First-principles data

With EAM (force field), we obtain for Ag5Au2 (space group C2/m, #12) ((100) in-plane biaxial strain of +2%, no out-of-plane cell relaxation) a strain energy of 9.684 meV atom⁻¹ and a ⟨σ_∥⟩ (tension positive) of 4.285 GPa.